According to DFT-HSE06, La2Co3Ir [R-3m] (remark: doubtful: the cells may be in different spin or electronic states, so their differences needn't come from the stated change) has a ΔH_mix relative to LaIr2 (Fd-3m) and LaCo2 (Fd-3m) of 301.5 meV atom⁻¹.